Relaxed structures from a DFT study of interstitial H at the threading edge (a-type) dislocation in AlN (P63mc)

They can include metastable forms and reference structures, such as a clean host or a free molecule. Learned potentials proposed many of the starting structures, and made any amorphous part.

The defect in the dipole's cell (Al340HN340, charge +1), relaxed in r2SCAN:
681
Lattice="26.4386 0 -0.0002 1.6211 26.9622 -0.0001 0 0 9.9566" pbc="T T T"
Al 21.108 19.139 0.003
Al 18.096 19.39 0.001
N 9.001 9.065 1.818
N 22.241 16.2 1.843
N 23.641 18.912 1.824
N 19.943 21.992 1.825
N 22.148 0.139 1.901
N 18.88 0.196 1.901
N 25.446 0.233 1.9
N 2.337 0.407 1.897
N 15.553 0.395 1.897
N 5.659 0.587 1.897
N 12.235 0.593 1.897
N 8.95 0.675 1.898
N 20.542 2.821 1.895
N 23.773 2.817 1.895
N 0.604 2.914 1.896
N 17.295 2.917 1.896
N 3.921 3.085 1.896
N 13.988 3.105 1.897
N 7.282 3.3 1.899
N 10.633 3.319 1.899
N 18.992 5.53 1.892
N 22.169 5.476 1.89
N 25.354 5.505 1.891
N 2.139 5.623 1.895
N 15.785 5.663 1.897
N 5.433 5.839 1.903
N 12.498 5.89 1.904
N 8.988 6.252 1.929
N 20.659 8.195 1.882
N 23.722 8.171 1.881
N 26.779 8.25 1.881
N 17.622 8.311 1.883
N 3.346 8.434 1.878
N 14.643 8.505 1.879
N 6.231 8.723 1.855
N 11.778 8.785 1.853
N 22.206 10.878 1.874
N 25.195 10.91 1.873
N 19.23 10.982 1.877
N 1.706 11.086 1.875
N 16.302 11.192 1.879
N 4.61 11.345 1.87
N 13.398 11.413 1.87
N 7.501 11.612 1.855
N 10.497 11.635 1.855
N 20.747 13.628 1.869
N 23.7 13.562 1.864
N 26.623 13.734 1.87
N 17.854 13.89 1.882
N 3.084 13.996 1.874
N 14.931 14.082 1.876
N 6.007 14.223 1.869
N 9.001 14.312 1.866
N 11.998 14.26 1.869
N 25.128 16.349 1.861
N 19.408 16.591 1.886
N 1.56 16.652 1.877
N 16.467 16.76 1.881
N 4.495 16.863 1.875
N 13.512 16.915 1.878
N 7.489 16.978 1.874
N 10.509 16.994 1.875
N 21.069 19.294 1.892
N 26.391 19.293 1.877
N 18.084 19.424 1.884
N 2.894 19.497 1.879
N 5.918 19.624 1.88
N 15.094 19.566 1.884
N 8.983 19.679 1.88
N 12.051 19.659 1.882
N 24.069 21.762 1.905
N 27.385 22.028 1.894
N 4.172 22.202 1.891
N 16.83 22.17 1.886
N 7.364 22.308 1.889
N 10.532 22.338 1.888
N 13.685 22.289 1.888
N 22.105 24.398 1.914
N 25.475 24.497 1.908
N 2.387 24.702 1.898
N 18.727 24.65 1.897
N 5.684 24.872 1.895
N 15.417 24.859 1.895
N 8.939 24.972 1.894
N 12.17 24.968 1.894
H 20.558 21.2 2.056
Al 18.904 2.019 2.474
Al 22.156 1.96 2.474
Al 25.427 2.037 2.475
Al 2.296 2.2 2.476
Al 15.604 2.201 2.474
Al 5.631 2.389 2.475
Al 12.274 2.403 2.474
Al 8.957 2.49 2.474
Al 20.569 4.626 2.475
Al 23.767 4.62 2.476
Al 0.552 4.709 2.477
Al 17.361 4.723 2.476
Al 3.823 4.873 2.479
Al 14.097 4.901 2.477
Al 7.172 5.086 2.502
Al 10.732 5.118 2.493
Al 19.103 7.329 2.479
Al 22.185 7.273 2.478
Al 25.276 7.301 2.478
Al 1.911 7.414 2.481
Al 16.056 7.46 2.481
Al 4.917 7.606 2.483
Al 13.077 7.656 2.482
Al 7.759 7.917 2.486
Al 10.271 7.958 2.493
Al 20.691 9.985 2.478
Al 23.711 9.959 2.477
Al 26.722 10.041 2.478
Al 17.703 10.109 2.479
Al 3.243 10.23 2.476
Al 14.769 10.308 2.476
Al 6.145 10.502 2.471
Al 11.872 10.556 2.472
Al 9.005 10.763 2.47
Al 22.209 12.652 2.476
Al 25.205 12.685 2.475
Al 19.234 12.766 2.479
Al 1.709 12.876 2.475
Al 16.327 12.994 2.477
Al 4.614 13.133 2.473
Al 13.409 13.198 2.475
Al 7.524 13.362 2.475
Al 10.487 13.383 2.475
Al 23.722 15.313 2.474
Al 20.731 15.39 2.479
Al 26.645 15.51 2.475
Al 17.873 15.692 2.479
Al 3.093 15.787 2.475
Al 14.94 15.87 2.478
Al 6.022 15.996 2.476
Al 11.989 16.031 2.477
Al 9.002 16.079 2.476
Al 22.245 17.91 2.46
Al 25.114 18.102 2.473
Al 1.494 18.444 2.478
Al 19.514 18.405 2.482
Al 16.538 18.543 2.482
Al 4.443 18.646 2.476
Al 13.542 18.696 2.477
Al 7.464 18.757 2.475
Al 10.509 18.772 2.475
Al 22.837 20.426 2.494
Al 25.876 21.027 2.467
Al 18.295 21.181 2.475
Al 2.625 21.265 2.47
Al 15.209 21.349 2.473
Al 5.8 21.404 2.472
Al 12.089 21.443 2.474
Al 8.954 21.462 2.473
Al 23.848 23.575 2.478
Al 20.352 23.752 2.475
Al 27.217 23.808 2.474
Al 4.08 23.985 2.473
Al 17.001 23.955 2.472
Al 7.332 24.097 2.473
Al 10.548 24.129 2.473
Al 13.758 24.08 2.473
Al 22.131 26.261 2.474
Al 25.441 26.314 2.475
Al 2.334 26.493 2.475
Al 18.792 26.466 2.468
Al 5.654 26.665 2.473
Al 15.469 26.659 2.472
Al 8.939 26.772 2.473
Al 12.193 26.77 2.473
N 7.726 7.832 4.341
N 10.3 7.857 4.342
N 9.008 10.733 4.327
N 23.729 15.291 4.347
N 22.24 17.858 4.317
N 25.091 18.098 4.342
N 18.902 2.034 4.385
N 22.154 1.973 4.386
N 25.427 2.06 4.385
N 2.297 2.228 4.385
N 15.603 2.224 4.384
N 5.638 2.416 4.389
N 12.274 2.424 4.389
N 8.96 2.511 4.39
N 20.57 4.635 4.38
N 23.766 4.632 4.379
N 0.549 4.726 4.38
N 17.365 4.733 4.381
N 3.82 4.895 4.385
N 14.104 4.918 4.384
N 7.197 5.123 4.392
N 10.728 5.142 4.392
N 19.109 7.325 4.371
N 22.185 7.273 4.371
N 25.272 7.301 4.37
N 1.899 7.408 4.368
N 16.073 7.447 4.369
N 4.888 7.583 4.361
N 13.112 7.627 4.362
N 20.687 9.975 4.366
N 23.712 9.952 4.365
N 26.728 10.029 4.364
N 17.697 10.091 4.367
N 3.25 10.211 4.364
N 14.766 10.286 4.366
N 6.151 10.474 4.353
N 11.87 10.526 4.352
N 22.205 12.64 4.36
N 19.217 12.746 4.364
N 25.217 12.67 4.359
N 1.724 12.858 4.363
N 16.315 12.973 4.368
N 4.63 13.112 4.361
N 13.399 13.178 4.362
N 7.535 13.342 4.35
N 10.483 13.364 4.351
N 20.711 15.363 4.355
N 26.654 15.497 4.358
N 17.863 15.671 4.37
N 3.104 15.769 4.365
N 14.934 15.856 4.369
N 6.031 15.982 4.361
N 11.984 16.019 4.362
N 9.004 16.069 4.36
N 1.48 18.428 4.367
N 19.508 18.375 4.372
N 16.554 18.543 4.376
N 4.438 18.638 4.369
N 13.548 18.692 4.372
N 7.463 18.754 4.369
N 10.511 18.77 4.369
N 22.673 20.527 4.39
N 25.82 21.037 4.398
N 18.394 21.198 4.374
N 2.604 21.273 4.386
N 5.793 21.412 4.38
N 12.101 21.449 4.378
N 15.24 21.353 4.38
N 8.956 21.47 4.377
N 23.827 23.594 4.404
N 20.35 23.733 4.38
N 27.206 23.83 4.392
N 4.076 24.007 4.386
N 17.02 23.963 4.388
N 7.334 24.115 4.383
N 10.554 24.143 4.382
N 13.769 24.091 4.384
N 22.123 26.268 4.394
N 25.437 26.336 4.392
N 2.333 26.522 4.387
N 18.792 26.492 4.38
N 5.657 26.692 4.387
N 15.473 26.678 4.386
N 8.943 26.793 4.386
N 12.197 26.788 4.386
Al 5.423 5.85 4.94
Al 12.511 5.899 4.936
Al 8.992 6.311 4.86
Al 9.004 9.006 4.94
Al 18.879 0.236 4.963
Al 22.156 0.172 4.964
Al 25.455 0.266 4.964
Al 2.341 0.44 4.964
Al 15.542 0.438 4.962
Al 5.662 0.614 4.962
Al 12.229 0.62 4.961
Al 8.948 0.697 4.96
Al 20.544 2.846 4.962
Al 23.778 2.842 4.962
Al 0.608 2.942 4.961
Al 17.293 2.946 4.96
Al 3.923 3.115 4.959
Al 13.985 3.135 4.957
Al 7.283 3.331 4.953
Al 10.631 3.345 4.952
Al 18.997 5.542 4.96
Al 22.172 5.489 4.961
Al 25.354 5.519 4.96
Al 2.132 5.637 4.956
Al 15.795 5.674 4.954
Al 20.661 8.191 4.964
Al 23.723 8.17 4.964
Al 26.779 8.246 4.964
Al 17.625 8.302 4.964
Al 3.342 8.421 4.963
Al 14.65 8.487 4.963
Al 6.235 8.691 4.954
Al 11.774 8.746 4.954
Al 22.205 10.866 4.967
Al 25.204 10.897 4.966
Al 19.222 10.963 4.967
Al 1.719 11.069 4.964
Al 16.292 11.168 4.964
Al 4.625 11.321 4.961
Al 13.386 11.387 4.962
Al 7.516 11.582 4.959
Al 10.488 11.605 4.959
Al 23.708 13.541 4.968
Al 20.735 13.601 4.97
Al 26.639 13.716 4.965
Al 17.838 13.858 4.966
Al 3.104 13.972 4.963
Al 14.916 14.056 4.966
Al 6.024 14.201 4.963
Al 11.985 14.238 4.964
Al 9.002 14.294 4.961
Al 22.241 16.163 4.964
Al 25.13 16.333 4.966
Al 19.397 16.539 4.969
Al 1.572 16.628 4.966
Al 16.457 16.735 4.972
Al 4.505 16.845 4.967
Al 13.501 16.896 4.969
Al 7.492 16.966 4.965
Al 10.504 16.981 4.966
Al 23.59 18.904 4.971
Al 21.101 19.122 5
Al 26.364 19.267 4.974
Al 18.103 19.392 4.988
Al 2.88 19.482 4.973
Al 5.913 19.618 4.969
Al 15.094 19.551 4.974
Al 8.98 19.676 4.967
Al 12.048 19.652 4.968
Al 24.049 21.772 4.98
Al 27.373 22.04 4.973
Al 4.167 22.214 4.969
Al 16.829 22.179 4.982
Al 7.362 22.319 4.966
Al 10.531 22.346 4.966
Al 13.686 22.295 4.969
Al 22.131 24.445 4.973
Al 25.487 24.532 4.97
Al 2.391 24.731 4.968
Al 18.694 24.727 4.975
Al 5.686 24.896 4.965
Al 15.408 24.885 4.968
Al 8.939 24.99 4.964
Al 12.167 24.986 4.964
Al 19.845 22.116 5.115
N 6.231 8.723 6.833
N 11.778 8.785 6.831
N 9.001 9.065 6.796
N 4.61 11.345 6.848
N 13.397 11.414 6.848
N 7.501 11.612 6.833
N 10.497 11.635 6.833
N 20.746 13.626 6.847
N 23.701 13.559 6.842
N 26.622 13.736 6.849
N 6.007 14.223 6.847
N 9 14.312 6.845
N 11.998 14.26 6.848
N 22.244 16.19 6.82
N 25.124 16.356 6.84
N 23.627 18.943 6.827
N 22.148 0.143 6.88
N 18.879 0.205 6.88
N 25.445 0.233 6.878
N 2.336 0.406 6.875
N 15.549 0.405 6.874
N 5.659 0.587 6.876
N 12.235 0.593 6.876
N 8.95 0.675 6.877
N 20.543 2.824 6.873
N 23.773 2.819 6.873
N 0.604 2.914 6.874
N 17.295 2.92 6.875
N 3.921 3.085 6.875
N 13.987 3.108 6.874
N 7.282 3.3 6.877
N 10.633 3.319 6.878
N 18.992 5.531 6.87
N 22.17 5.477 6.868
N 25.355 5.505 6.869
N 2.14 5.623 6.873
N 15.785 5.664 6.875
N 5.432 5.839 6.881
N 12.497 5.891 6.882
N 8.988 6.252 6.908
N 20.66 8.195 6.861
N 23.723 8.171 6.86
N 26.779 8.25 6.859
N 17.622 8.311 6.861
N 3.346 8.434 6.856
N 14.643 8.506 6.857
N 22.206 10.877 6.852
N 25.196 10.909 6.851
N 19.23 10.982 6.855
N 1.706 11.087 6.853
N 16.302 11.191 6.858
N 17.853 13.887 6.86
N 3.084 13.997 6.853
N 14.931 14.082 6.855
N 19.404 16.581 6.866
N 1.559 16.653 6.855
N 16.466 16.76 6.86
N 4.495 16.863 6.854
N 13.512 16.915 6.856
N 7.489 16.978 6.852
N 10.509 16.994 6.853
N 21.07 19.232 6.866
N 26.388 19.294 6.854
N 18.089 19.42 6.864
N 2.892 19.496 6.858
N 5.917 19.623 6.858
N 15.095 19.565 6.862
N 8.983 19.679 6.859
N 12.051 19.658 6.86
N 24.035 21.762 6.896
N 19.976 22.007 6.891
N 27.372 22.025 6.878
N 4.169 22.201 6.87
N 16.846 22.16 6.873
N 7.363 22.308 6.867
N 10.533 22.338 6.866
N 13.691 22.287 6.868
N 22.106 24.414 6.893
N 25.472 24.497 6.887
N 2.385 24.7 6.877
N 18.716 24.687 6.878
N 5.684 24.871 6.873
N 15.419 24.858 6.875
N 8.939 24.971 6.872
N 12.172 24.967 6.873
Al 6.145 10.502 7.45
Al 9.005 10.763 7.448
Al 22.253 17.898 7.441
Al 25.103 18.114 7.449
Al 22.672 20.456 7.427
Al 25.843 21.023 7.443
Al 18.386 21.189 7.434
Al 2.618 21.264 7.448
Al 15.224 21.348 7.449
Al 20.344 23.729 7.438
Al 17.013 23.952 7.445
Al 18.789 26.479 7.449
Al 15.47 26.659 7.45
Al 18.905 2.024 7.452
Al 22.156 1.961 7.452
Al 25.426 2.037 7.454
Al 2.296 2.2 7.454
Al 15.601 2.207 7.452
Al 5.631 2.389 7.454
Al 12.274 2.403 7.452
Al 8.957 2.49 7.453
Al 20.57 4.628 7.454
Al 23.767 4.621 7.454
Al 0.552 4.709 7.455
Al 17.361 4.725 7.454
Al 3.823 4.873 7.458
Al 14.096 4.903 7.456
Al 7.172 5.086 7.481
Al 10.731 5.118 7.472
Al 19.103 7.33 7.457
Al 22.185 7.274 7.456
Al 25.277 7.301 7.457
Al 1.911 7.414 7.459
Al 16.056 7.46 7.459
Al 4.917 7.606 7.461
Al 13.077 7.657 7.46
Al 7.759 7.917 7.465
Al 10.271 7.959 7.471
Al 20.691 9.985 7.457
Al 23.711 9.959 7.455
Al 26.722 10.04 7.456
Al 17.703 10.109 7.458
Al 3.243 10.23 7.455
Al 14.769 10.308 7.455
Al 11.871 10.556 7.451
Al 22.209 12.651 7.454
Al 25.206 12.684 7.454
Al 19.233 12.765 7.457
Al 1.708 12.877 7.453
Al 16.326 12.993 7.455
Al 4.614 13.133 7.451
Al 13.409 13.198 7.453
Al 7.524 13.362 7.453
Al 10.487 13.383 7.454
Al 23.724 15.31 7.452
Al 20.731 15.388 7.457
Al 26.643 15.514 7.452
Al 17.871 15.689 7.458
Al 3.092 15.788 7.454
Al 14.94 15.871 7.456
Al 6.021 15.996 7.454
Al 11.988 16.031 7.455
Al 9.001 16.079 7.454
Al 1.489 18.445 7.456
Al 19.517 18.399 7.458
Al 16.544 18.548 7.458
Al 4.441 18.646 7.455
Al 13.543 18.696 7.455
Al 7.463 18.757 7.453
Al 10.509 18.772 7.453
Al 5.799 21.403 7.45
Al 12.092 21.443 7.451
Al 8.954 21.462 7.451
Al 23.832 23.577 7.453
Al 27.212 23.806 7.452
Al 4.079 23.984 7.451
Al 7.332 24.097 7.451
Al 10.549 24.129 7.451
Al 13.761 24.078 7.451
Al 22.128 26.264 7.45
Al 25.439 26.314 7.453
Al 2.333 26.492 7.453
Al 5.653 26.665 7.452
Al 8.939 26.771 7.451
Al 12.193 26.77 7.451
N 19.109 7.325 9.349
N 22.185 7.273 9.349
N 25.272 7.301 9.348
N 1.898 7.408 9.346
N 16.073 7.447 9.347
N 4.888 7.583 9.34
N 13.112 7.627 9.34
N 7.726 7.832 9.319
N 10.3 7.858 9.32
N 20.687 9.975 9.345
N 23.712 9.952 9.343
N 26.728 10.029 9.342
N 17.697 10.091 9.346
N 3.25 10.211 9.342
N 14.766 10.286 9.344
N 6.151 10.474 9.331
N 11.87 10.526 9.33
N 9.008 10.733 9.305
N 22.205 12.64 9.339
N 19.217 12.745 9.343
N 25.217 12.67 9.337
N 1.724 12.859 9.341
N 16.315 12.973 9.347
N 4.63 13.112 9.339
N 13.399 13.178 9.34
N 7.535 13.342 9.329
N 10.482 13.364 9.329
N 23.729 15.29 9.326
N 20.711 15.363 9.334
N 26.653 15.498 9.336
N 3.103 15.769 9.343
N 14.933 15.855 9.347
N 6.03 15.982 9.339
N 11.984 16.019 9.341
N 9.004 16.069 9.338
N 22.237 17.855 9.303
N 25.091 18.098 9.317
N 1.478 18.428 9.346
N 4.437 18.638 9.348
N 7.463 18.754 9.347
N 10.51 18.77 9.347
N 18.903 2.037 9.364
N 22.155 1.975 9.365
N 25.427 2.06 9.363
N 2.297 2.228 9.364
N 15.602 2.226 9.363
N 5.637 2.416 9.368
N 12.274 2.424 9.367
N 8.96 2.511 9.368
N 20.57 4.636 9.358
N 23.766 4.632 9.358
N 0.549 4.726 9.359
N 17.365 4.734 9.36
N 3.82 4.895 9.363
N 14.104 4.918 9.363
N 7.197 5.123 9.37
N 10.727 5.142 9.37
N 17.863 15.671 9.35
N 19.51 18.378 9.356
N 16.55 18.54 9.354
N 13.546 18.691 9.35
N 22.608 20.541 9.369
N 25.805 21.033 9.375
N 18.371 21.188 9.352
N 2.6 21.272 9.364
N 5.792 21.412 9.358
N 12.099 21.448 9.356
N 15.234 21.351 9.358
N 8.955 21.47 9.355
N 23.82 23.598 9.385
N 20.345 23.768 9.366
N 27.203 23.829 9.37
N 4.075 24.007 9.364
N 17.021 23.965 9.367
N 7.334 24.115 9.361
N 10.554 24.143 9.36
N 13.769 24.092 9.362
N 22.125 26.274 9.375
N 25.437 26.337 9.37
N 2.333 26.521 9.366
N 18.79 26.5 9.365
N 5.656 26.692 9.365
N 15.473 26.679 9.364
N 8.943 26.793 9.364
N 12.196 26.789 9.364
Al 8.992 6.311 9.838
Al 18.88 0.239 9.94
Al 22.157 0.174 9.941
Al 25.455 0.266 9.942
Al 2.341 0.44 9.942
Al 15.54 0.44 9.941
Al 5.662 0.614 9.94
Al 12.229 0.621 9.939
Al 8.948 0.697 9.938
Al 20.545 2.847 9.94
Al 23.779 2.843 9.94
Al 0.608 2.943 9.94
Al 17.293 2.947 9.938
Al 3.923 3.115 9.938
Al 13.985 3.136 9.936
Al 7.283 3.331 9.931
Al 10.631 3.345 9.93
Al 18.997 5.542 9.938
Al 22.172 5.489 9.94
Al 25.354 5.519 9.938
Al 2.132 5.637 9.934
Al 15.794 5.675 9.933
Al 5.423 5.85 9.918
Al 12.511 5.899 9.914
Al 20.661 8.191 9.943
Al 23.723 8.171 9.942
Al 26.779 8.246 9.942
Al 17.625 8.302 9.943
Al 3.342 8.421 9.942
Al 14.649 8.488 9.941
Al 6.235 8.691 9.932
Al 11.774 8.746 9.932
Al 9.003 9.006 9.918
Al 22.205 10.866 9.945
Al 25.204 10.897 9.945
Al 19.222 10.963 9.946
Al 1.719 11.069 9.942
Al 16.292 11.168 9.943
Al 4.625 11.321 9.939
Al 13.386 11.387 9.941
Al 7.516 11.582 9.937
Al 10.487 11.605 9.938
Al 23.708 13.54 9.946
Al 20.735 13.601 9.948
Al 26.639 13.716 9.943
Al 17.838 13.858 9.944
Al 3.104 13.972 9.941
Al 14.915 14.056 9.944
Al 6.023 14.201 9.941
Al 11.985 14.238 9.942
Al 9.002 14.294 9.94
Al 22.241 16.162 9.944
Al 25.13 16.333 9.943
Al 19.399 16.542 9.945
Al 1.571 16.628 9.944
Al 16.456 16.734 9.949
Al 4.505 16.845 9.945
Al 13.501 16.896 9.947
Al 7.492 16.966 9.944
Al 10.504 16.981 9.944
Al 23.587 18.91 9.922
Al 5.912 19.618 9.947
Al 8.979 19.676 9.945
Al 12.047 19.652 9.946
Al 24.034 21.771 9.936
Al 27.368 22.038 9.944
Al 19.86 22.102 9.918
Al 4.166 22.214 9.946
Al 16.821 22.179 9.943
Al 7.361 22.319 9.944
Al 10.53 22.346 9.944
Al 13.683 22.295 9.945
Al 22.13 24.454 9.945
Al 25.485 24.532 9.946
Al 2.39 24.73 9.945
Al 18.694 24.732 9.944
Al 5.686 24.895 9.944
Al 15.408 24.886 9.943
Al 8.939 24.99 9.942
Al 12.166 24.987 9.942
Al 26.361 19.266 9.952
Al 2.879 19.482 9.95
Al 15.091 19.551 9.95
